Computed values

With a learned potential (on structures that it relaxed and DFT didn't), we obtain for Ga2GeMgN4 in I-42m (ion: Cu, by: interstitial, directions: 1) a ML-potential diffusion barrier for interstitial copper along the most favourable path of 1.19 eV.
With a learned potential (on structures that it relaxed and DFT didn't), we obtain for GeNiO6Te in P-31c (ion: Cu, by: interstitial, directions: 1) a ML-potential diffusion barrier for interstitial copper along the most favourable path of 0.278 eV.
Calculations on laihunite (Fe3O8Si2) (ion: Cu, by: interstitial, directions: 1) with a learned potential (on structures that it relaxed and DFT didn't) (remark: here with no correction for the supercell's size) yield a ML-potential diffusion barrier for interstitial copper along the most favourable path of 2.258 eV.
Calculations on Ga2AlN3 (gallium aluminum nitride) in Imm2 (ion: Cu, by: interstitial, directions: 1) with a learned potential (on structures that it relaxed and DFT didn't) yield a ML-potential diffusion barrier for interstitial copper along the most favourable path of 1.638 eV.